Simulation summary

Calculations on In(101) (I4/mmm) on a Sc2C(0001) (P-3m1) substrate, fit 2 with r2SCAN+rVV10 yield a work of separation (WoS) of 2.47 J/m², a shortest interfacial contact distance of 3.13 Å and a ΔΦ (film relative to the substrate) of -0.222 eV.
With r2SCAN+rVV10, we obtain for the HfO2(110) (polar orthorhombic hafnia structure)–Sn(100) interface a film–substrate separation of 2.44 Å.
With r2SCAN+rVV10, we obtain for Au(111) (Fm-3m) on a Ca2SiO4(010) (Pnma) substrate (remark: this method failed a lab check: work of separation) a work of separation (WoS) of 0.685 J/m².
Calculations on NdSF(001) (P4/nmm) grown on WSe2(0001) (P63/mmc) with r2SCAN+rVV10 with HSE06 band edges (remark: 4f levels left out) yield an Ev(film) - Ev(substrate) of -1.74 eV and an Ec(film) - Ec(substrate) of -1.10 eV.
With r2SCAN+rVV10, we obtain for Ru2Si(100) (Pnma) on a GaAs(110) (F-43m) substrate (remark: this method failed a lab check: work of separation) a work of separation (WoS) of 3.04 J/m².
With r2SCAN+rVV10 with HSE06 band edges, we obtain for Si(110) (Fd-3m) grown on BaSiO3(001) (P212121) an Ev(film) - Ev(substrate) of 4.18 eV and an Ec(film) - Ec(substrate) of -1.16 eV.
With r2SCAN+rVV10 with HSE06 band edges, we obtain for the Ir4Si5(001) (P21/m)/Cu2CdGeTe4(001) (I-42m) interface (remark: this method failed a lab check: a barrier's change between two metals on one substrate) an n-SBH of 0.220 eV and a p-SBH of 0.305 eV.
Calculations on TaSi2(10-10) (P6422) on a V2O5(001) (P21/m) substrate with r2SCAN+rVV10 yield a shortest interfacial contact distance of 1.66 Å and an interface dipole potential of -3.45 eV.
Calculations on BaTe(100) (Fm-3m) on a SiO2(001) (P41212) substrate with r2SCAN+rVV10 yield a shortest interfacial contact distance of 2.49 Å and an interface dipole potential of -2.19 eV.
With r2SCAN+rVV10, we obtain for the ZrSiO4(100) (zircon type)–Pt(001) interface (remark: this method failed a lab check: a work of adhesion's change between two substrates) an interfacial cleavage energy of 1.13 J/m², a work of adhesion (capped at twice the metal surface energy) of 1.13 J/m² and a contact angle θ of 123 deg.
With r2SCAN+rVV10, we obtain for MgF2(110) (P42/mnm) on an In4Sn3O12(01-1) (P-1) substrate a work of separation (WoS) of 0.964 J/m², a shortest interfacial contact distance of 2.03 Å and an interface dipole potential of 0.403 eV.
Calculations on GaSiO3 (I41/a) with hybrid DFT (HSE06) yield a theoretical electronic band gap of 4.39 eV.